[ωB97M-V//ωB97X-D3(BJ)] gas-phase dissociative ionization e⁻ + AsH2(SMe) → AsH(SMe)⁺ + H + 2 e⁻ (remark: not checked against measurements): 0 K thermochemical threshold energy = 10.41 eV